Calculated properties

PdBaSbO6 (space group P312, #149) by DFT-LDA (remark: without LO-TO splitting) => maximum zone-center phonon frequency (no LO-TO splitting) 636 cm^-1
half-Heusler CoZrAs, -1.2% equibiaxial strain in (001) by DFT (PBEsol) (remark: without LO-TO splitting) => maximum zone-center phonon frequency (no LO-TO splitting) 267 cm^-1
ZnSrGeS4 (space group I-4, #82) by r2SCAN meta-GGA (remark: without LO-TO splitting) => maximum zone-center phonon frequency (no LO-TO splitting) 397 cm^-1
InSbO4 (space group Cmcm), on the lattice of InAsO4 by r2SCAN meta-GGA (remark: without LO-TO splitting) => maximum zone-center phonon frequency (no LO-TO splitting) 805 cm^-1
In3B2P4Sb (space group R3m, #160) by r2SCAN meta-GGA (remark: without LO-TO splitting) => maximum zone-center phonon frequency (no LO-TO splitting) 741 cm^-1
SnCdS2 (space group R-3m, #166), lattice parameters set to PbSnS2 values by r2SCAN meta-GGA (remark: without LO-TO splitting) => maximum zone-center phonon frequency (no LO-TO splitting) 210 cm^-1
RuPdGa2 (space group Fm-3m) by HISS (remark: without LO-TO splitting) => maximum zone-center phonon frequency (no LO-TO splitting) 200 cm^-1
CuAg3 (space group I4/mmm, #139) by r2SCAN meta-GGA (remark: without LO-TO splitting) => maximum zone-center phonon frequency (no LO-TO splitting) 181 cm^-1